Task: estimate the r2SCAN+rVV10 result for a sheet of CrPCl (two layers, parallel, P over Cl) (remark: doubtful).
Answer: ionization energy 6.79 eV

Task: estimate the PBE+rVV10L result for W2Ta2S3Te3Se2 (P3m1).
Answer: D(E) averaged from about 0.4 eV below to about 0.4 eV above EF 0.494 states/eV per atom

Q: What does PBE+D3(BJ) give for an ultrathin sheet of indium zinc sulfide (parallel bilayer, S-on-S stacking)?
A: The lattice constant a is 3.874 Å, the mean nearest-neighbor separation is 2.434 Å, the thickness between the outermost atoms is 22.48 Å and the centre-to-centre interlayer spacing is 12.99 Å.

Task: estimate the DFT-r2SCAN result for NbMoN2 (P-3m1).
Answer: D(E) averaged from about 0.4 eV below to about 0.4 eV above EF 0.391 states/eV per atom

Task: estimate the PBE+D3(BJ) result for a sheet of Ga2TeSe (two layers, parallel, Te over Ga) (remark: doubtful).
Answer: conduction band minimum below the vacuum level 4.55 eV

Q: What does PW91 give for AlGaAs2 (P3m1) (4/4 SL)?
A: The atomic volume is 23.7 Å^3/atom.

Q: What does PBEsol+D3(BJ) give for Li2CuHgSb2 (P3m1) (2/2 SL) (remark: doubtful: it includes the strain energy of another functional's geometry)?
A: The heat of formation is -0.29 eV per atom.

Task: estimate the GW (G₀W₀@PBE) result for KLaHfTiO6 (Pm) (1 + 1 superlattice).
Answer: calculated energy gap 4.10 eV

Q: What does DFT-PBEsol give for an ultrathin sheet of tantalum diselenide (parallel bilayer, Se-on-Se stacking)?
A: The D(E) averaged from about 0.2 eV below to about 0.2 eV above EF is 0.792 states/eV per atom.

Task: estimate the TPSS result for InLiO (P4/mmm).
Answer: D(E) averaged from about 0.4 eV below to about 0.4 eV above EF 0.166 states/eV per atom

Task: estimate the SCAN result for AgPb (P4/mmm) (1 + 1 superlattice).
Answer: heat of formation 0.11 eV per atom

Task: estimate the DFT-r2SCAN result for BaCaZrNbO6 (Cm) (1/1 SL).
Answer: atomic volume 13.9 Å^3/atom

Task: estimate the DFT-r2SCAN result for LaAg2 (P6/mmm).
Answer: heat of formation -0.29 eV per atom

Task: estimate the PET-OMat-S+D3(BJ) (machine-learned potential) result for an ultrathin sheet of titanium diselenide (double layer, interlayer rotation 180°, Se–Se eclipsed across the interface).
Answer: interlayer binding energy Eb of the two sheets 0.294 J/m2

Task: estimate the DFT (LDA) result for an ultrathin sheet of BiSbSeTe2 (double layer, interlayer rotation 180°, Te–Te eclipsed across the interface) (remark: doubtful).
Answer: ionization energy 5.65 eV

Task: estimate the rev-vdW-DF2 result for a sheet of CoTe2 (two layers, parallel, Te over Te).
Answer: calculated energy gap 0.00 eV